STe₂Zn₃ (space group Imm2) by PBEsol → lowest ω_opt(Γ) (< 0 if imaginary) 54.44 1/cm
Ag2InBiI6 (space group R3) by PBEsol → lowest ω_opt(Γ) (< 0 if imaginary) 21.60 1/cm
Ca2LaAg2Ga7 (space group R-3m) by SevenNet-0 (machine-learned potential) → lowest ω_opt(Γ) (< 0 if imaginary) 47.02 1/cm
MoCu3S4 (space group P-43m) by PBEsol → lowest ω_opt(Γ) (< 0 if imaginary) 79.78 1/cm
Ag₂S₂TeTi (space group Cmc2₁) by MACE-MPA-0 (machine-learned potential) → lowest ω_opt(Γ) (< 0 if imaginary) 31.08 1/cm
Fe₃Ge₂Zn (space group P6/mmm) by PET-OMat-S (machine-learned potential) → lowest ω_opt(Γ) (< 0 if imaginary) 36.68 1/cm
Cu₂O₄ScY (space group P3̄m1) by PBEsol → lowest ω_opt(Γ) (< 0 if imaginary) 42.87 1/cm, average ε∞ 5.552, orientationally averaged refractive index in the long-wavelength limit 2.356, linear birefringence (e-ray index minus o-ray index) -0.148
CFe₆Ge₂ (space group P6̄2m) by PBEsol → lowest ω_opt(Γ) (< 0 if imaginary) 70.56 1/cm
CrNRu₂Zn (space group P4/mmm) by PBEsol → lowest ω_opt(Γ) (< 0 if imaginary) -102.7 1/cm
Mn₃Mo₅ (space group P4/mmm) by PET-OMat-S (machine-learned potential) → lowest ω_opt(Γ) (< 0 if imaginary) 57.26 1/cm
AlCo₃Ta₂ (space group Cmmm) by EAM (force field) → lowest ω_opt(Γ) (< 0 if imaginary) -68.48 1/cm
AgAuNi₂Pb₄ (space group P2/m) by PET-OMat-S (machine-learned potential) → lowest ω_opt(Γ) (< 0 if imaginary) 38.92 1/cm
AgGaPdPt (space group P4mm) by PET-OMAD-S (machine-learned potential) → lowest ω_opt(Γ) (< 0 if imaginary) 84.17 1/cm
YSc2In2N5 (space group I4/mmm) by PET-OMat-S (machine-learned potential) → lowest ω_opt(Γ) (< 0 if imaginary) 89.18 1/cm
Cd₄S₄TeZn (space group Imm2) by PET-OMAD-S (machine-learned potential) → lowest ω_opt(Γ) (< 0 if imaginary) 18.73 1/cm
Hg₄MgSe₂Te₃ (space group I4̄m2) by SevenNet-l3i5 (machine-learned potential) → lowest ω_opt(Γ) (< 0 if imaginary) 15.74 1/cm